Simulation summary

Formula, System, Functional, Remark, out-of-plane IR intensity per cell [km/mol]
α-cristobalite SiO2(101) surface with 4.9 single silanol groups per nm², "band of the Si-O stretch of OH bonded to Si (mixed with the motion of the slab's own bonds; one mode per cell) at the reacting site after the step O-H* + Ru(EtCp)(dmpd) → O-Ru(EtCp)* + Hdmpd (dmpd = 2,4-dimethylpentadienyl), 1.6 nm² supercell", r²SCAN+rVV10, not checked against measurements; the product may have lower forms, 55
"hydroxylated monoclinic HfO2(-111), with 2.3 terminal OH and 2.3 bridging OH per nm²", "band of the antisymmetric deformation of CH3 bonded to Si (4 modes per cell) at the reacting site after the step O-H* + SiMe2(NMe2)2 → O-SiMe2(NMe2)* + HNMe2, 1.3 nm² cell", DFT-PBEsol, not checked against measurements; the product may have lower forms, 2.3
silicon (100)-(2×1) surface with one OH group and one hydrogen atom per dimer and the groups lined up on one side of the row, "band of the O-H stretch of OH bonded to Si (2 modes per cell) at the reacting site before the step O-H* + MoO2Cl2 → O-MoO2Cl* + HCl, 1.2 nm² supercell", DFT-PBEsol, not checked against measurements, 35
β-Si3N4(0001) with 6.0 NH2/nm² and 6.0 NH/nm², "band of the scissor of NH2 bonded to Hf and Si (one mode per cell) at the reacting site after the step N-H* + Hf(NMe2)4 → N-Hf(NMe2)3* + HNMe2, 1.5 nm² supercell", r²SCAN+rVV10, not checked against measurements; the product may have lower forms, 5.4
hydroxylated α-Al2O3(0001) surface with 15.3 bridging OH groups per nm², "band of the bend of OH bonded to two Al (the higher in wavenumber of 2 such; one mode per cell) at the reacting site before the step O-H* + SiH3(NSi2H6) → O-SiH3* + disilazane, 1.4 nm² supercell", DFT-PBEsol, not checked against measurements, 1.3
pristine Ru(0001), "band of the Ru-N stretch of NH2 bonded to N and Ru (mixed with the skeletal bend at NH bonded to N and two Ru; one mode per cell) at the reacting site after the step N2H4 → NHNH2* + H* (N2H4 dissociates at a bond to H), 1.0 nm² supercell", rev-vdW-DF2, not checked against measurements; the product may have lower forms, 0.2
clean Si0.75Ge0.25(001)-2×1, "band of the antisymmetric Si-H stretch of SiH3 bonded to Si (one mode per cell) at the reacting site after the step SiH4(g) → SiH3* + H* (at the two atoms of one dimer (bare Si and bare Si)), 2.4 nm² supercell", DFT-PBEsol, not checked against measurements; the product may have lower forms, 0.8
(111)-oriented Ge with H surface termination, "band of the bend of GeH bonded to three Ge (2 modes per cell) at the reacting site before the step GeH3(g) + H* → GeH4(g) (at a surface Ge atom), 1.2 nm² supercell", r²SCAN+rVV10, "not checked against measurements; this method's intensities are noisy on Si and Ge, and weak ones by twofold or more", 0.3